{"formula": "reaction Ru(CH3)Cp(CO)2* + O* → Ru(CH3)Cp(CO)* + CO2* on Ru(0001)", "xc": "optB88-vdW//rev-vdW-DF2", "remark": "this method puts whole depositions too far uphill", "reaction energy (each species adsorbed separately) [eV]": 0.92}
{"formula": "the Σ59 (7-13)[11-2] symmetric tilt grain boundary in rock-salt TiN", "xc": "r2SCAN", "radius of the largest interstitial hole, to the nearest nucleus [Å]": 2.11}
{"formula": "InGaZnO4 (amorphous, low density, 4.75 g/cm³)", "case": "O atom (bonded to 2 Ga and 1 Zn; 2.94 Å from the defect) at interstitial H (charge -1; as H on metal; nearest metals Ga at 1.7 Å, Zn at 1.7 Å, Zn at 3.4 Å, In at 3.6 Å and Zn at 3.6 Å)", "xc": "LAK on r2SCAN geometries", "remark": "such values missed their lab check; a learned potential made the glass; usually not the lowest form at this charge; the sign means little, as η is near 1", "quadrupole coupling C_Q of ¹⁷O [MHz]": -4.11}
{"formula": "Sn on In's site with added H near the interface of amorphous HfO2 on amorphous In3GaZn2O8", "case": "1.5 Å into the amorphous In3GaZn2O8 from interface 1", "xc": "r2SCAN", "remark": "one site in one model; not checked against measurements", "binding energy (positive if bound) relative to interstitial H 6.3 Å into the amorphous In3GaZn2O8 (Fermi level at the VBM of amorphous In3GaZn2O8) [eV]": 0.07, "binding energy (positive if bound) relative to interstitial H 6.3 Å into the amorphous In3GaZn2O8 (Fermi level at mid-gap of amorphous In3GaZn2O8) [eV]": 0.07, "binding energy (positive if bound) relative to interstitial H 6.3 Å into the amorphous In3GaZn2O8 (Fermi level at the CBM of amorphous In3GaZn2O8) [eV]": 0.07}
{"formula": "initially bare ZrO2(-111) (monoclinic phase) + 10.5 HF/nm² adsorbed", "case": "1.33 nm² surface cell", "xc": "r2SCAN+rVV10", "remark": "a rebuilt layer, which a real surface needn't reach; from a provisional projection", "mean ICOHP of the intact back bonds to Zr before the modification (lifted surface O bonded to 2 H of the added atoms) [eV]": -4.32, "mean ICOHP of the intact back bonds to Zr after the modification (lifted surface O bonded to 2 H of the added atoms) [eV]": -2.99}
{"formula": "freestanding HfO2 membrane with (011) faces and 8 cation layers, derived from the monoclinic P21/c polymorph", "case": "ε∥ = -1.5% (biaxial), no surface passivation", "xc": "r2SCAN+rVV10", "remark": "not checked against measurements; the k-mesh can miss a band edge", "ionisation energy (mean of both faces) [eV]": 7.01, "electron affinity (mean of both faces) [eV]": 2.44, "computed band gap (counting any surface states) [eV]": 4.57}
{"formula": "bare amorphous Al2O3", "case": "reaction O-[C4H12NSi]* + MoO2Cl2 → O-MoOCl2(O[C4H12NSi])* at a full inhibitor layer of (dimethylamino)trimethylsilane (bound by SiMe3(NMe2) → SiC4H12N* + CH3*; 0.9 per nm²), 1.11 nm² cell, gas at 10 Pa", "xc": "transition-state theory on HSE06-D3(BJ)//r2SCAN+rVV10", "remark": "not checked against measurements; an unconfirmed saddle; one patch of a glass that a learned potential made; with estimated vibrations", "log10 of the rate constant of the reaction from the adsorbed state in s⁻¹ (400 °C)": -7.3}
{"formula": "Al adatom on fcc Al(210)", "case": "larger supercell (180 sites), unreconstructed surface", "xc": "PBEsol", "remark": "not checked against measurements; this ideal face wouldn't be stable in equilibrium", "formation energy (against the bulk) [eV]": 0.00}